r2SCAN gives the Sc-Cu-Ga compound Sc₆Cu₂Ga (space group Immm) a ρλ figure of merit along the worst transport axis of 38.9 ×10⁻¹⁶ Ω m² and a transport spin polarisation of -4 %.